Computed values

At the r²SCAN+rVV10 level, polar orthorhombic Hf0.5Zr0.5O2 (space group Pca2_1) with 3.12% of the cations replaced by La and 1.56% of the anions replaced by F (zero external stress, single Zr16Hf15LaO63F SQS cell, concerted ferroelectric switching by O migration across the cation layers via Pbcm) shows a volume per cation site (at the transition state) of 33.14 Å³ and a calculated band gap (at the transition state) of 4.57 eV. At the r²SCAN+rVV10 level, La-doped polar orthorhombic HfO2 (Pca2₁) with La on 6.25% of cation sites and charge-compensating vacancies on 1.56% of O sites ((111) epitaxial film, biaxial strain of -3%, alloy modelled by one Hf30La2O63 SQS, spatially uniform switching by oxygen transit through the metal planes, via Pbcm) shows a volume per cation site (at the transition state) of 32.26 Å³ and a calculated band gap (at the transition state) of 3.74 eV. At the r²SCAN+rVV10 level, layered hexagonal phase of AlN with zirconium on 6.25% of the cation sites and a compensating cation-vacancy concentration of 2.08% of those sites, constrained to stay flat (pinned to the wurtzite polymorph's (0001) surface mesh, biaxial in-plane strain of -2%, cation disorder from a single Al44Zr3N48 SQS) shows a volume per cation site of 18.85 Å³, a c/a ratio of 1.481 and a mean in-plane stress (positive if tensile) of -42.2 GPa. At the r²SCAN+rVV10 level, La-doped polar orthorhombic Hf0.25Zr0.75O2 (Pca2₁) with La on 6.25% of cation sites and charge-compensating vacancies on 1.56% of O sites (fully relaxed Zr23Hf7La2O63 supercell, one special quasi-random structure) shows a volume per cation site of 34.37 Å³ and a mean polar displacement of the anions from their fluorite sites of 0.278 Å. According to r²SCAN+rVV10, layered hexagonal phase of Zn0.67Mg0.33O with tin on 4.17% of the cation sites and a compensating cation-vacancy concentration of 4.17% of those sites, constrained to stay flat (fully relaxed Zn28Mg16Sn2O48 supercell, one special quasi-random structure) has a volume per cation site of 22.45 Å³ and a c/a ratio of 1.264. According to r²SCAN+rVV10, polar orthorhombic (Pca21) HfO2 with Mg on 3.12% of the cation sites and Mo on 3.12% of the cation sites (stress-free, one quasi-random Hf30MgMoO64 cell, uniform polarization reversal with the polar and spacer layers swapping roles) (remark: another path to the same state is lower) has a volume per cation site (at the transition state) of 35.09 Å³ and a calculated band gap (at the transition state) of 2.53 eV. According to r²SCAN+rVV10, Y-doped monoclinic ZrO2 (P21/c) with Y on 12.5% of cation sites and charge-compensating vacancies on 3.12% of O sites (Zr28Y4O62 SQS supercell, one configuration, matched to the polar phase's (001) plane at -2% biaxial strain, own lowest-energy orientation) has a volume per cation site of 34.70 Å³ and a mean in-plane stress (positive if tensile) of -8.8 GPa. According to r²SCAN+rVV10, Sc,Mo-codoped polar orthorhombic Hf0.5Zr0.5O2 (Pca2₁) with 12.5% Sc and 6.25% Mo on the cation sites (zero pressure, single Hf13Zr13Sc4Mo2O64 SQS realization, lowest switching path found with all atoms free to move independently, 32 f.u.) has a volume per cation site (at the transition state) of 33.56 Å³ and a calculated band gap (at the transition state) of 2.38 eV. At the r²SCAN+rVV10 level, Sc-doped polar orthorhombic ZrO2 (Pca2₁) with Sc on 12.5% of cation sites and charge-compensating vacancies on 3.12% of O sites ((001) epitaxial film, biaxial strain of +2%, alloy modelled by one Zr28Sc4O62 SQS, spatially uniform switching by oxygen transit through the metal planes, via Pbcm) (remark: the polar phase is strongly distorted) shows a volume per cation site (at the transition state) of 33.97 Å³ and a calculated band gap (at the transition state) of 3.50 eV. At the r²SCAN+rVV10 level, layered hexagonal (held flat) AlN with Ga on 16.7% of the cation sites and Gd on 16.7% of the cation sites (stress-free, one quasi-random Al32Ga8Gd8N48 cell) shows a volume per cation site of 22.55 Å³ and a c/a ratio of 1.295. According to r²SCAN+rVV10, ZrO2 in the polar orthorhombic Pca2_1 structure with N substituted on 1.56% and H on 1.56% of the anion sites (Zr32O62NH simulation cell under stress-free conditions, homogeneous 180° switching with the roles of the ferroelectric and spacer layers reversed) has a volume per cation site (at the transition state) of 34.04 Å³ and a calculated band gap (at the transition state) of 3.95 eV. At the r²SCAN+rVV10 level, cerium-doped HfO2 in the polar Pca2_1 phase, Ce on 12.5% of cation sites (uniform switching with polar-spacer interchange, (001) film, ε_biax = 0%, one quasirandom Hf28Ce4O64 cell) shows a volume per cation site (at the transition state) of 34.11 Å³ and a calculated band gap (at the transition state) of 2.56 eV.